Relaxed structures from a DFT study of interstitial H near the interface of HfO2 on Si(001)

They can include metastable forms and reference structures, such as a clean host or a free molecule. Learned potentials proposed many of the starting structures, and made any amorphous part.

A periodic cell (H9Hf78O180Si208, charge -1), relaxed in HSE06:
475
Lattice="10.8885 10.8885 0 -10.8885 10.8885 0 -0.3885 -0.5417 31.6355" pbc="T T T"
O 1.316 9.335 0.173
O 1.337 20.251 0.167
O 1.195 4.144 0.299
O 1.173 15.002 0.292
Si -3.255 8.385 0.396
Si 7.624 8.376 0.395
Si 0.16 10.475 0.408
Si -5.521 10.716 0.445
Si 5.351 10.702 0.437
Si 0.172 21.386 0.399
Si 2.415 3.078 0.562
Si 2.4 13.95 0.553
Si -0.017 5.182 0.666
Si 2.381 8.214 0.708
Si -5.031 15.868 0.748
Si 5.826 15.851 0.737
Si -0.027 16.055 0.667
Si 2.397 19.119 0.694
Si -3.437 14.079 0.773
Si 7.434 14.062 0.763
Si 1.251 1.316 1.689
Si -1.567 9.479 1.7
Si 9.323 9.494 1.661
Si 1.231 12.19 1.685
Si -1.586 4.021 1.932
Si 3.989 4.107 1.938
Si -4.198 6.792 1.898
Si 6.74 6.779 1.933
Si -6.961 9.511 1.889
Si 3.919 9.492 1.887
Si -4.356 12.233 1.862
Si 6.526 12.213 1.855
Si 3.963 14.988 1.935
Si 1.141 17.632 1.948
Si 1.135 6.739 1.985
Si -1.601 14.949 1.974
Si -0.161 2.595 3.15
Si -2.88 10.867 3.121
Si 8.011 10.858 3.115
Si -0.169 13.485 3.139
Si -0.254 19.065 3.142
Si -5.613 8.119 3.232
Si -0.268 8.149 3.209
Si 5.282 8.109 3.22
Si -8.335 10.909 3.194
Si 2.546 10.898 3.187
Si 2.589 5.434 3.282
Si -2.844 5.465 3.297
Si 5.207 13.54 3.288
Si -5.659 13.56 3.308
Si 2.575 16.329 3.277
Si -2.741 16.447 3.405
Si 1.191 4.006 4.531
Si -4.229 9.509 4.528
Si 1.152 9.517 4.523
Si 6.64 9.512 4.52
Si -1.536 12.189 4.543
Si 9.354 12.182 4.541
Si 1.195 14.871 4.522
Si -4.226 14.982 4.549
Si 1.146 20.399 4.504
Si 3.915 6.799 4.626
Si -7.01 12.208 4.63
Si 3.869 12.199 4.637
Si 6.622 14.943 4.572
Si 3.906 17.69 4.626
Si -1.514 6.798 4.659
Si -1.31 17.883 4.843
H -0.318 18.86 5.817
Si -0.134 5.389 5.926
Si 5.269 5.395 5.944
Si -2.912 8.162 5.948
Si 2.517 8.161 5.919
Si -5.607 10.835 5.92
Si -0.194 10.845 5.926
Si 5.286 10.843 5.917
Si 10.689 10.827 5.916
Si -2.9 13.571 5.898
Si 7.998 13.566 5.901
Si -0.115 16.212 5.939
Si 5.261 16.293 5.949
Si 2.499 19.048 5.909
Si 2.516 2.683 5.958
Si 7.922 8.184 5.959
Si 2.523 13.575 5.956
Si 1.146 1.314 7.276
Si -1.527 4.04 7.26
Si 3.895 4.045 7.303
Si -4.266 6.785 7.285
Si 1.2 6.765 7.299
Si 6.607 6.782 7.286
Si -6.99 9.483 7.259
Si -1.543 9.497 7.311
Si 3.908 9.493 7.269
Si 9.341 9.482 7.296
Si -4.255 12.209 7.276
Si 1.156 12.213 7.288
Si 6.639 12.209 7.286
Si -1.529 14.905 7.264
Si 3.892 14.94 7.314
Si 1.177 17.653 7.277
Si -0.186 2.688 8.641
Si -2.882 5.417 8.604
Si -5.646 8.125 8.638
Si 5.244 8.125 8.646
Si -8.351 10.849 8.607
Si 2.545 10.856 8.613
Si -5.62 13.564 8.648
Si 5.27 13.567 8.646
Si -2.878 16.308 8.597
Si -0.19 19.003 8.643
Si 2.553 5.411 8.68
Si -0.183 8.12 8.654
Si -2.907 10.857 8.669
Si 7.994 10.854 8.666
Si -0.186 13.574 8.653
Si 2.544 16.315 8.673
Si -1.54 1.347 10.008
Si 1.171 4.035 10.019
Si -4.239 4.073 9.964
Si -1.541 6.746 10.009
Si -6.962 6.763 10.031
Si 3.923 6.77 10.035
Si -9.692 9.485 9.972
Si -4.297 9.482 10.005
Si 1.205 9.493 9.978
Si 6.595 9.489 10.006
Si -7.012 12.197 9.988
Si -1.534 12.226 10.013
Si 3.882 12.203 9.995
Si 1.178 14.928 10.019
Si -4.236 14.964 9.957
Si -1.54 17.636 10.008
Si -0.141 -0.018 11.322
Si -2.88 2.747 11.338
Si -2.951 8.081 11.344
Si 7.937 8.081 11.34
Si -0.14 10.866 11.332
Si -2.882 13.632 11.334
Si 2.534 2.664 11.376
Si -5.589 5.388 11.369
Si -0.175 5.401 11.392
Si 5.298 5.386 11.365
Si -8.336 8.143 11.352
Si 2.55 8.143 11.361
Si -5.672 10.844 11.365
Si 5.219 10.844 11.367
Si 2.533 13.555 11.378
Si -0.175 16.289 11.389
Si -1.543 9.478 12.575
Si 9.345 9.482 12.567
Si -4.316 12.307 12.608
Si 6.573 12.307 12.61
Si 3.928 4.018 12.702
Si 1.232 6.759 12.712
Si 3.929 14.907 12.704
Si 1.234 17.648 12.706
Si 1.184 1.313 12.774
Si -1.532 4.054 12.782
Si -4.268 6.721 12.79
Si 6.619 6.723 12.785
Si -7.016 9.477 12.772
Si 3.874 9.48 12.776
Si 1.187 12.202 12.777
Si -1.531 14.94 12.777
Si -2.911 10.922 13.791
Si 7.98 10.922 13.79
Si -0.207 8.137 13.945
Si -0.206 19.028 13.937
Si 2.637 5.397 14.075
Si -5.675 8.077 14.123
Si 5.214 8.076 14.123
Si -5.627 13.574 14.113
Si 5.262 13.575 14.114
Si 2.637 16.288 14.074
Si -0.134 2.717 14.151
Si -2.897 5.367 14.193
Si -8.355 10.851 14.176
Si 2.534 10.85 14.18
Si -0.135 13.605 14.151
Si -2.898 16.254 14.186
Si -4.22 9.587 15.136
Si 6.669 9.587 15.136
Si -1.654 1.311 15.28
Si -1.654 12.199 15.279
Si -1.429 6.763 15.398
Si -9.779 9.412 15.407
Si 1.11 9.411 15.411
Si -1.428 17.653 15.39
Si 1.299 4.085 15.497
Si -6.934 12.186 15.54
Si 3.955 12.186 15.542
Si 1.299 14.974 15.496
Si -4.304 4.019 15.58
Si -6.972 6.709 15.608
Si 3.916 6.709 15.608
Si -4.304 14.908 15.577
Si -2.784 8.345 16.421
Si 8.107 8.345 16.418
Si -0.572 10.593 16.547
Si 10.318 10.593 16.547
Si 1.98 7.606 16.629
Si 1.979 18.496 16.626
Si 0.326 5.857 16.701
Si -5.345 10.872 16.732
Si 5.545 10.871 16.733
Si 0.325 16.747 16.697
Si -3.217 13.175 16.75
Si 7.673 13.175 16.752
Si 2.905 2.958 16.869
Si 2.905 13.847 16.869
Si 5.135 5.195 17.087
Si 5.134 16.084 17.088
O -1.721 9.486 17.191
O 9.169 9.485 17.19
O -3.91 7.658 17.326
O 6.982 7.657 17.326
O -4.261 11.997 17.294
O 6.629 11.995 17.295
O 4.024 4.01 17.544
O 4.024 14.898 17.546
H -2.521 2.827 17.945
H -2.521 13.717 17.943
O -0.3 0.41 18.011
H 2.187 8.034 18.03
O -5.891 9.904 17.956
O 4.999 9.903 17.957
O -0.301 11.299 18.012
H 2.183 18.925 18.028
O -0.032 5.412 18.21
O -0.035 16.302 18.206
O 2.337 2.312 18.257
O 2.336 13.199 18.256
O -5.167 5.752 18.513
O 5.722 5.753 18.511
Hf -4.914 7.999 19.027
Hf 5.975 8 19.025
Hf -1.664 10.228 19.301
Hf 9.225 10.229 19.301
Hf 0.996 1.398 19.448
O -3.17 8.974 19.41
O 7.718 8.976 19.409
Hf 0.996 12.285 19.448
O -9.211 10.302 19.539
O 1.678 10.301 19.538
O -6.979 7.901 19.575
O 3.91 7.901 19.576
Hf -7.205 10.009 19.706
Hf 3.684 10.008 19.707
O -0.315 2.837 19.78
O -0.314 13.726 19.779
O -2.307 6.143 19.86
O -2.806 11.779 19.887
O 8.083 11.78 19.89
O -6.557 11.96 19.943
O 4.332 11.959 19.944
O -2.306 17.033 19.86
Hf -0.771 4.855 19.962
Hf -0.771 15.745 19.959
O -4.917 13.903 20.053
O 5.972 13.902 20.055
Hf -6.947 14.066 20.221
Hf 3.942 14.065 20.221
O -0.781 8.752 20.311
O -0.782 19.642 20.311
O 2.487 4.573 20.49
Hf -4.056 4.954 20.455
O 2.487 15.461 20.489
Hf -4.056 15.844 20.453
O -5.396 9.737 20.62
O 5.492 9.737 20.622
O -2.38 14.663 20.648
O -2.38 3.774 20.653
O -4.37 7.118 20.729
O 6.519 7.119 20.728
O -0.399 0.381 20.768
O -0.399 11.269 20.768
Hf -4.642 11.79 20.782
Hf 6.247 11.789 20.785
O 2.09 1.988 21.053
O 4.818 5.065 21.058
Hf 3.343 6.627 21.14
O 2.09 12.875 21.053
O 4.818 15.953 21.059
Hf 3.342 17.516 21.139
Hf -2.512 7.849 21.171
Hf -2.512 18.738 21.17
Hf -1.674 2.008 21.378
Hf -1.674 12.898 21.374
O 0.344 5.283 21.542
Hf -10.031 9.588 21.474
Hf 0.857 9.587 21.474
O 0.344 16.172 21.54
O 1.522 7.653 21.578
O -7.941 10.08 21.629
O 2.947 10.079 21.629
O 1.522 18.542 21.576
O -3.265 9.893 21.891
O 7.623 9.896 21.893
O -3.566 12.822 22.194
O 7.322 12.82 22.199
O -6.851 13.785 22.246
O 4.035 13.785 22.246
Hf 1.664 3.822 22.285
O -6.461 7.68 22.326
O 4.428 7.679 22.327
Hf 1.663 14.71 22.284
O -1.745 6.367 22.427
O -1.744 17.256 22.426
O -3.985 4.947 22.502
O -3.983 15.837 22.499
O -0.219 2.828 22.554
O -5.647 11.369 22.645
O 5.24 11.368 22.648
O -0.22 13.717 22.552
Hf -7.695 11.762 22.741
Hf 3.192 11.761 22.743
Hf -5.186 9.125 22.761
Hf 5.702 9.124 22.762
O 3.04 5.453 22.935
O -0.69 8.75 22.859
O 3.039 16.342 22.934
O -0.689 19.64 22.858
Hf 0.165 6.777 23.002
Hf 0.165 17.666 23.001
O -3.47 7.968 23.242
O 7.42 7.969 23.241
Hf -5.871 15.436 23.228
Hf 5.015 15.435 23.228
O -9.797 10.663 23.254
O 1.089 10.663 23.253
O -1.645 11.655 23.395
O 9.246 11.654 23.398
O 2.041 2.27 23.673
Hf -2.265 9.762 23.716
Hf 8.624 9.762 23.717
O 2.039 13.158 23.673
Hf -3.042 6.015 24.028
Hf -3.041 16.905 24.026
Hf 0.216 1.492 24.089
O 0.873 5.058 24.064
Hf -4.11 12.386 24.106
Hf 0.214 12.38 24.087
Hf 6.776 12.384 24.11
O 0.873 15.947 24.062
O 1.642 7.743 24.347
O 1.644 18.632 24.344
O -4.206 10.366 24.422
O 6.682 10.364 24.423
O -4.925 14.137 24.404
O 5.953 14.133 24.407
O -5.14 5.999 24.523
O 5.751 5.999 24.521
O -7.569 10.646 24.49
O 3.315 10.644 24.492
O -0.945 6.659 24.845
O -5.904 8.598 24.762
O 4.985 8.596 24.763
O -0.943 17.549 24.844
Hf 2.621 6.01 24.956
Hf 2.62 16.9 24.954
O 3.677 4.267 25.091
O 3.674 15.156 25.09
O -2.33 4.427 25.232
O -2.329 15.316 25.228
Hf -9.216 9.593 25.266
Hf 1.666 9.592 25.266
O 0.261 2.871 25.544
O 0.259 13.759 25.542
O -5.747 12.228 25.613
O 5.14 12.222 25.616
O -2.025 9.619 25.706
O 8.862 9.619 25.708
Hf -0.358 4.816 25.779
O -3.221 7.056 25.843
O -10.141 11.306 25.788
O 0.741 11.305 25.787
O -2.894 12.411 25.767
O 7.991 12.41 25.771
Hf -0.359 15.703 25.777
O -3.218 17.944 25.844
Hf -6.096 10.279 25.904
Hf 4.789 10.273 25.906
Hf -5.195 7.264 26.109
Hf 5.696 7.261 26.11
Hf -6.484 13.903 26.4
Hf 4.404 13.901 26.395
O -7.215 6.845 26.49
O 3.676 6.844 26.49
O 1.429 5.681 26.557
Hf -1.46 7.782 26.573
O 1.427 16.567 26.554
Hf -1.457 18.67 26.574
O 0.352 8.735 26.721
O 0.359 19.62 26.717
O -7.822 9.509 26.784
O 3.057 9.506 26.785
Hf -3.06 3.287 26.877
O -4.922 4.174 26.911
Hf -3.064 14.18 26.872
O -4.924 15.069 26.912
O -4.652 9.194 27.054
O 6.23 9.189 27.059
O 2.54 2.706 27.347
Hf 8.037 10.748 27.328
Hf -2.856 10.755 27.32
O 2.538 13.588 27.343
Hf 0.511 1.837 27.362
O -1.081 3.401 27.367
Hf 0.505 12.724 27.359
O -1.084 14.286 27.364
O -0.974 6.004 27.518
O -0.973 16.891 27.517
O -1.041 0.509 27.858
O -1.046 11.394 27.861
O -6.362 11.202 27.957
O 4.52 11.193 27.956
O -3.756 12.584 28.036
O 7.134 12.578 28.044
O -4.754 6.729 28.122
Hf 2.378 6.677 28.135
O 6.131 6.728 28.123
Hf 2.368 17.558 28.13
O -1.965 8.912 28.214
O 8.937 8.917 28.214
O -9.427 11.119 28.544
O 1.45 11.115 28.55
O 3.708 5.281 28.68
Hf -0.056 9.733 28.698
O -3.039 15.212 28.746
O 3.705 16.165 28.673
Hf -0.043 20.626 28.692
O -3.041 4.322 28.75
Hf -7.744 9.94 28.813
Hf 3.13 9.938 28.813
O -6.126 13.833 28.782
O 4.759 13.826 28.776
Hf -5.012 4.88 28.898
Hf -5.01 15.77 28.907
Hf -0.756 4.639 29.032
O -9.23 8.47 28.983
O 1.645 8.47 28.989
Hf -0.763 15.522 29.032
O 0.565 2.988 29.088
O 0.562 13.872 29.084
Hf 2.538 3.621 29.169
O 1.239 5.373 29.188
O -6.509 8.432 29.233
O 4.349 8.41 29.223
Hf -4.527 8.478 29.19
Hf 6.336 8.471 29.197
O -3.933 10.435 29.188
O 6.948 10.425 29.191
Hf 2.535 14.504 29.165
O 1.236 16.256 29.189
Hf 5.662 12.042 29.287
Hf -5.219 12.05 29.294
O -3.408 7.365 30.504
O 7.465 7.358 30.499
O -0.66 10.245 30.524
O 10.251 10.27 30.512
O 4.437 10.841 30.645
O -6.437 10.854 30.653
O -5.511 4.842 30.81
O -8.104 13.332 30.762
O 2.78 13.323 30.757
O -5.502 15.745 30.819
O -1.091 5.114 30.921
H -3.646 13.174 30.922
H 7.247 13.186 30.915
O -1.101 15.984 30.92
H 2.642 6.995 31.188
H 2.672 17.928 31.166
O -4.799 9.023 31.593
O 6.064 9.004 31.582
